Q: What does PBEsol on HSE06 geometries give for an O vacancy with added H (charge -1; 1.6 Å into the amorphous HfO2 from the interface; nearest its centre are H at 0.0 Å, Hf at 2.0 Å and Hf at 2.0 Å) in a stack of amorphous SiO₂ with an amorphous HfO₂ overlayer (remark: atoms' shifts narrowly missed their lab check; one small model of the interface; includes a wider rearrangement of the stack; atoms move off their sites)?
A: The defect-induced ΔEB(Hf 4f) (initial state, averaged over 2 atoms 2.0 Å from the defect center) is -0.32 eV, the initial-state O 1s binding energy shift due to the defect, for a single atom 2.3 Å from the defect centre is -0.30 eV, the initial-state contribution to the defect-induced O 1s binding-energy shift ΔEB of an individual atom 2.5 Å from the defect center (algebraically lower of 2 distinct shifts at that distance) is -0.50 eV, the initial-state O 1s core-level shift (CLS) in binding energy due to the defect for a single atom at 2.5 Å from its centre (higher in value of 2 inequivalent sites there) is -0.26 eV, the initial-state Hf 4f binding energy shift due to the defect, for a single atom 2.7 Å from the defect centre is -0.16 eV and the defect-induced ΔEB(O 1s) (initial state, averaged over 2 atoms 2.7 Å from the defect center) is -0.31 eV.

Task: estimate the PBEsol on r²SCAN geometries result for Ti on Hf's site (2.9 Å into the monoclinic HfO2(010) from the electrode's outer plane; nearest its centre are Ti at 0.0 Å, O at 1.9 Å and O at 1.9 Å) in a stack of monoclinic HfO2(010) between TiN(001) electrodes with 7.5 more O per nm² (remark: atoms' shifts narrowly missed their lab check; one small model of the interface).
Answer: initial-state Hf 4f binding energy shift due to the defect, for a single atom 3.3 Å from the defect centre 0.01 eV, initial-state Ti 2p binding energy shift due to the defect, for a single atom 3.3 Å from the defect centre 0.02 eV and initial-state O 1s binding energy shift due to the defect, for a single atom 3.5 Å from the defect centre -0.01 eV

Q: What does PBEsol on HSE06 geometries give for an O vacancy (charge 0; 2.7 Å into the amorphous HfO2 from the interface; nearest its centre are Hf at 2.1 Å, Hf at 2.1 Å and Hf at 2.1 Å) in a stack of HfO2 on Si(001) (remark: atoms' shifts narrowly missed their lab check; one small model of the interface)?
A: The initial-state Hf 4f BE shift due to the defect for the atom with the 3rd highest of 3 distinct values 2.1 Å from its center is -0.19 eV, the defect-induced Hf 4f XPS binding energy shift in the initial-state approximation for an atom located 2.1 Å from the center of the defect, ranked 2nd of the 3 types there in descending order of value is -0.06 eV, the initial-state contribution to the defect-induced Hf 4f binding-energy shift ΔEB of an individual atom 2.1 Å from the defect center (algebraically largest of 3 distinct shifts at that distance) is 0.01 eV, the initial-state O 1s binding energy shift due to the defect, for a single atom 2.4 Å from the defect centre is 0.23 eV, the initial-state O 1s binding energy shift due to the defect, for a single atom 2.6 Å from the defect centre is 0.12 eV and the initial-state O 1s binding energy shift due to the defect, for a single atom 2.7 Å from the defect centre is 0.14 eV.